Calculated properties

Task: estimate the r²SCAN molecular dynamics result for the recoil ejection of Cl from the surface of initially clean TiN(100) with 2.8 Cl atoms added per nm² (single trajectory, topmost Cl bonded to 1 surface Ti atom and given 4.378 eV of kinetic energy along the outward normal, 0.71 nm² supercell, T = 0 K) (remark: the fragment may still share charge with the slab where its flight was stopped).
Answer: magnetization integrated over the atomic spheres of the Cl at 10.63 fs 0.00 Bohr magnetons, magnetization integrated over the atomic spheres of the Cl at 23.5 fs 0.00 Bohr magnetons, magnetization integrated over the atomic spheres of the Cl at 38.79 fs 0.00 Bohr magnetons, magnetization integrated over the atomic spheres of the Cl at 55.63 fs 0.00 Bohr magnetons and magnetization integrated over the atomic spheres of the Cl at 72.47 fs 0.00 Bohr magnetons

Task: estimate the PBE0-D3(BJ)//ωB97X-D3(BJ) result for the gas-phase dissociative electron attachment e⁻ + SeMeCl → SeMe⁻ + Cl (remark: not checked against measurements).
Answer: thermochemical threshold E$_{th}$(0 K) 1.02 eV

Q: What does LAK ΔSCF on r²SCAN geometries give for an O atom (neighbours Zn at 2.02 Å (which has 4 O), Zn at 2.04 Å (5 O), In at 2.09 Å (5 O), In at 2.25 Å (6 O); 3.93 Å from the defect) at interstitial H (charge -1; as H on metal; nearest metals In at 1.8 Å, Ga at 2.3 Å, Ga at 2.7 Å, Zn at 2.8 Å and Zn at 3.0 Å) in amorphous In-Ga-Zn oxide (In:Ga:Zn = 4:2:3) (remark: not checked against measurements; a learned potential made the glass; usually not the lowest form at this charge; without the cell's charged background, about 0.2 eV higher per unit of positive charge)?
A: The O 1s XPS binding energy shift vs. the mean over O atoms in the defect-free film is -0.37 eV.

Task: estimate the ωB97M-V/SMD//B3LYP-D4 with no outer waters result for the [Ni(CHN$_4$)(H$_2$O)$_5$]⁺ cation in water (octahedral, triplet, ligand bound by 1 ring N; ligand, in any protonation state: tetrazolate).
Answer: energy of the highest occupied molecular orbital -10.288 eV, orbital energy of the possibly diffuse LUMO 0.518 eV, implicit solvation energy -351.5 kJ/mol and total dipole moment (COM origin) 11.73 D

Task: estimate the ωB97M(2)//PBE0-D3(BJ) result for the gas-phase reaction MoF5(NHMe) → MoF5 + NHMe (remark: not checked against measurements).
Answer: bond dissociation enthalpy at 298 K 225.2 kJ/mol

Q: What does transition-state theory on optB88-vdW//r²SCAN+rVV10 give for hexanethiol adsorbed on SiOCH model surface of methylated a-SiO$_2$ (2.8 Si-CH$_3$/nm², 1.4 OH/nm²) (1.45 nm² supercell) (remark: not checked against measurements; one patch of a glass that a learned potential made; the slab may have a lower form)?
A: The Arrhenius activation energy E$_a$,des for desorption of the intact molecule, T = 250 °C is 1.01 eV, the log10 of the rate constant for non-dissociative desorption in s⁻¹ at 150 °C is 5.7, the log10 of the rate constant for non-dissociative desorption in s⁻¹ at 250 °C is 8.0, the log10 of the rate constant for non-dissociative desorption in s⁻¹ at 350 °C is 9.5 and the log10 of the rate constant for non-dissociative desorption in s⁻¹ at 450 °C is 10.6.

Q: What does r²SCAN with semicore states give for a Ga atom (bonded to 4 O at 1.85 to 1.87 Å) in a-InGaZnO$_4$ cooled at a rate of 3 × 10¹² K/s (pristine, quenched model 8) (remark: such values missed their lab check; a learned potential made the glass)?
A: The C_Q (e²qQ/h) of ⁷¹Ga is 10.7 MHz.

Task: estimate the PBEsol on r²SCAN+rVV10 geometries result for a N vacancy at the 180° domain wall on (21$\bar{3}$0) in wurtzite AlN (IDB* domain wall, kink-to-kink distance 2½ cells, step carried by the kinks already present, charge state q = +1, planar defect density of 1 per 123 Å² of wall) (remark: not checked against measurements; uncorrected for its images' field, which can attract the wall).
Answer: defect binding energy at the domain wall, where positive values favour binding 0.213 eV and magnitude of the energy change of the defect from one domain to the other 0.000 eV

Q: What does HSE06 on r²SCAN geometries give for an O atom (bonded to 2 In and 2 Ga at 1.86 to 2.56 Å) in In-Ga-O in the amorphous phase (In:Ga at. ratio 1:2) (pristine, quenched model 1) (remark: such values missed their lab check; a learned potential made the glass)?
A: The C_Q(¹⁷O) is 3.78 MHz.

Q: What does RPBE//rev-vdW-DF2 give for an adlayer of CH3 on Al/Ni-terminated NiAl(110) (0.94 nm² cell) (remark: not checked against measurements; a forced packing, past saturation)?
A: The mean energy of adsorption per adsorbed species at 11.7 nm⁻² (more negative = stronger binding, zero = unbound) is -0.64 eV.

Task: estimate the HSE06 result for an N atom (bonded to 4 Si at 1.79 to 1.83 Å; 1.8 Å from the defect's centre; 5.6 Å into the amorphous Si3N4 from the interface) at a Si dangling bond (backed by three N) (charge +1; 6.4 Å into the amorphous Si3N4 from the interface) in a stack of SiO2 on Si3N4 (remark: one small model of the interface).
Answer: ground-state IAO charge of N -1.04 e

Q: What does B2GP-PLYP-D3(BJ)//ωB97X-D3(BJ) give for the gas-phase dissociative ionization e⁻ + In(vinyl)2 → In(vinyl)⁺ + C2H3 + 2 e⁻ (remark: not checked against measurements)?
A: The thermochemical threshold E$_{th}$(0 K) is 8.83 eV.

Q: What does r²SCAN+rVV10 give for the reaction Hf(NMe2)4 → C8H23HfN4* + H* (by C-H scission; Hf(NMe2)4 = tetrakis(dimethylamido)hafnium) at a full inhibitor layer of HCOOH (bound by HCOOH → CHO2* + ½ H2; 7.6 per nm²), less one molecule per cell, on clean (0001) surface of ruthenium (1.57 nm² supercell) (remark: not checked against measurements; the inhibitors move aside, over an unknown barrier)?
A: The ΔE‡ relative to the separated reactants is -0.44 eV, the E$_a$ from the adsorbed state is 0.51 eV, the ΔE‡ shift of the TS level by the inhibitor (inhibited − uninhibited, best site on each) is 3.13 eV and the ΔE, separated reactants → adsorbed products is -1.04 eV.

Task: estimate the PBE0-D3(BJ)//ωB97X-D3(BJ) result for the reaction Si(CF$_3$)F(g) → SiF(g) + CF$_3$(g) (remark: not checked against measurements).
Answer: bond dissociation energy (BDE) at 0 K 2.82 eV

Q: What does scalar-relativistic r²SCAN give for a free pair of neutral niobium and thallium atoms (lowest state found, φ defined by V(r) = (Z_1Z_2e²/4πε_0r)φ(r)) (remark: not checked against measurements; lacks spin-orbit coupling, which matters here)?
A: The interatomic screening function at 1.1 Å separation is 0.00419, the interatomic screening function at 1.2 Å separation is 0.00302, the interatomic screening function at 1.3 Å separation is 0.00220, the interatomic screening function at 1.4 Å separation is 0.00160, the interatomic screening function at 1.5 Å separation is 0.00116 and the interatomic screening function at 1.6 Å separation is 0.000829.

Q: What does LDA give for monoclinic (P21/c) Hf0.5Zr0.5O2 with Al on 12.5% of the cation sites, Ge on 6.25% of the cation sites and compensating vacancies on 3.12% of the O sites (stress-free, one quasi-random Hf13Zr13Al4Ge2O62 cell) (remark: not checked against measurements)?
A: The orientationally averaged ε$_∞$ is 4.85.